When the reaction CH3NC(CH3)O* + O* → CH3C(O)NCH2* + OH* on Ru(0001) is calculated with RPBE//rev-vdW-DF2 (remark: not checked against measurements), the reaction energy (each species adsorbed separately) is 0.48 eV. When the reaction MoCl5 → MoCl4* + Cl* at a full inhibitor layer of benzotriazole (bound by benzotriazole → C6H5N3*; 2.0 per nm²), less one molecule per cell, on clean molybdenum (110) surface (simulation cell cross-section 1.54 nm²) is calculated with r2SCAN+rVV10 (remark: not checked against measurements; other bonds change too), the reaction energy (from the separated reactants to the adsorbed products) is -7.27 eV.